* VMo3 (110) in Fm-3m, 6.5 Å thick film: DFT (LDA) (remark: doubtful: it includes the strain energy of another functional's geometry) surface energy γ 3.5 J/m^2
* CoPd (11-20) in P-6m2, 6.6 Å thick film: DFT-HSE06 (remark: doubtful: it includes the strain energy of another functional's geometry) surface energy γ 1.4 J/m^2
* MgNb2S4 (100) in Pnnm, 14.3 Å thick film: DFT-r2SCAN surface energy γ 1.6 J/m^2
* magnesium metagermanate ilmenite (10-11), 4.1 Å thick film: rigid-ion Morse (force field) surface energy γ 1.4 J/m^2
* Mn4GaAl5 (100) in C2/m, 11.8 Å thick film: DFT-HSE06 (remark: doubtful: it includes the strain energy of another functional's geometry) surface energy γ 1.4 J/m^2
* Ti3Ni2Si4 (001) in C2/m, 20.4 Å thick film: MACE-MPA-0 (machine-learned potential) surface energy γ 1.9 J/m^2
* K2NiF4-type Ba2ZrO4 (100), 8.3 Å thick film: r2SCAN+D3(BJ)-ATM surface energy γ 1.1 J/m^2
* NbNiAl2 in P4/mmm, (110) surface, 4.0 Å film: PET-OMat-S (machine-learned potential) surface energy γ 1.7 J/m^2
* In2PSb (10-10) in P-3m1, 6.9 Å thick film: DFT-r2SCAN surface energy γ 0.4 J/m^2
* Y6AuAg5 (001) in P2/m, 15.2 Å thick film: DFT-r2SCAN surface energy γ 1.1 J/m^2
* NaNiO2 (sodium nickel dioxide) in Pmmn, (100)-oriented surface, 11.2 Å thick film: CHGNet 0.3.0 (machine-learned potential) surface energy γ 1.2 J/m^2
* WAg in Cmme, (001) surface, 9.3 Å film: DFT-PBEsol surface energy γ 1.2 J/m^2